[r2SCAN + Landauer transport] Σ3 asymmetric tilt grain boundary with (55-1) and (117) boundary planes about the [1-10] axis in CsCl-type NiAl (remark: this method missed its lab check on pure metals' clean boundaries; a lower structure may exist): RA = 0.708 fΩ m², mean electron reflection probability for incidence from the (55-1) grain = 43.3 %, mean electron reflection probability for incidence from the (117) grain = 40.2 %, area-normalised Landauer conductance, G/A = 0.5896 ×10¹⁵ S/m²
[LAK + Landauer transport] hcp Ru(0001) / ~10 Å melt-quenched TiN / hcp Ru(0001) junction, best of 3 small samples by total energy, bottom/middle/top order, close-packed rows ∥ close-packed rows (remark: the same calculation in r2SCAN missed its lab check on sharp joins of pure metals; a learned potential made the glass): RA = 4.60 fΩ m², average electron reflection coefficient = 88.7 %, area-normalised Landauer conductance, G/A = 0.1925 ×10¹⁵ S/m²
[r2SCAN + Landauer transport] the L12 Al3Sc(111) / about 10 Å of melt-quenched TaN / L12 Al3Sc(111) junction, mean of 3 small samples, listed from the bottom up, close-packed rows parallel, the two leads twinned (remark: this method missed its lab check on sharp joins of pure metals; a learned potential made the glass; the film has reacted with the leads): RA = 6.22 fΩ m²
[r2SCAN + Landauer transport] Σ97 (940)[001] symmetric tilt grain boundary in fcc Cu (remark: this method missed its lab check): RA = 0.149 fΩ m², average electron reflection coefficient = 14.7 %, area-normalised Landauer conductance, G/A = 0.9853 ×10¹⁵ S/m²
[PBEsol + Landauer transport] the (10-13) twin boundary in WC-type MoP (remark: the same calculation in r2SCAN missed its lab check on pure metals' clean boundaries): RA = 1.42 fΩ m², average electron reflection coefficient = 51.4 %, area-normalised Landauer conductance, G/A = 0.3618 ×10¹⁵ S/m²
[LAK + Landauer transport] asymmetric 52.2° grain boundary (3 -4 0)/(2 -11 10) (Σ75) in fcc Ag (remark: the same calculation in r2SCAN missed its lab check; a form of nearly equal energy has another resistance; a lower structure may exist; may depend on the cell's size; may not be converged): RA = 0.175 fΩ m², average electron reflection coefficient = 13.6 %, area-normalised Landauer conductance, G/A = 0.7802 ×10¹⁵ S/m²
[LAK + Landauer transport] Σ5 (001) twist grain boundary in fcc Ir (remark: the same calculation in r2SCAN missed its lab check): RA = 0.624 fΩ m², average electron reflection coefficient = 55.4 %, area-normalised Landauer conductance, G/A = 0.8883 ×10¹⁵ S/m²
[PBEsol + Landauer transport] (31-44) twin–matrix interface in TaN (structure type WC) (remark: the same calculation in r2SCAN missed its lab check on pure metals' clean boundaries; a lower structure may exist; sensitive to the cell, as the crystal has few channels): RA = 57.1 fΩ m², average electron reflection coefficient = 69.4 %, area-normalised Landauer conductance, G/A = 0.01215 ×10¹⁵ S/m²